Simulation summary

compound & space group & case & method & result & lab value \\
\hline
Ge$_{2}$N$_{2}$O(110) & Cmc2$_{1}$, orthorhombic & film thickness 9.8 Å & DFT-PBEsol & electron affinity 4.64 eV & - \\
LiGaO2 & P4/mmm & - & GW (G₀W₀@PBE) & theoretical band gap 2.75 eV & LiGaO2 (Pna21): band gap 5.2 eV \\
MgCdSSe(11-20) & P3m1, trigonal & film thickness 4.2 Å & HSE06@PBE & theoretical band gap 3.70 eV & - \\
NaAgAu2F8 & I422 & - & DFT (LDA) & theoretical band gap 1.23 eV & - \\